crystal; space group; case; method; remark; result; expt.
Co; Fm-3m; (111) surface, 12.2 Å film; LDA; -; computed band gap 0.00 eV; bulk Co (A1, Fm-3m): band gap = 0 eV (metallic, no gap)
rock salt silver(I) chloride; -; (001) facet, 14.0 Å film; PBE; -; "mean distance to the nearest neighbour 2.784 Å; distance between the film's outermost nuclei 11.39 Å; shortest distance between two atoms 2.756 Å"; -
BaSnS2; P21/c; -; AM05; doubtful: it includes the strain energy of another functional's geometry; energy of formation -1.37 eV per atom; -
vanadium metal; Im-3m, no. 229; Hf on a lattice site (Hf_V), 1 in 32; PBE; -; density of states within about 0.4 eV of the Fermi level 1.629 states/eV per atom; -